Simulation summary

* low-density a-InGaZnO4 (ρ = 4.75 g/cm³), O atom (bonded to 1 In and 2 Zn; 1.58 Å from the defect) at interstitial H (charge -1; as a hydroxyl; nearest metals Ga at 2.4 Å, Zn at 2.5 Å, In at 2.5 Å, Zn at 3.0 Å and In at 3.0 Å): HSE06 on r2SCAN geometries (remark: such values missed their lab check; a learned potential made the glass; it may ionize in a larger cell; metals trap two of the electrons, and in HSE06 such forms are almost never as stable as charge +1) electric quadrupole coupling constant C_Q of the O-17 nucleus 3.93 MHz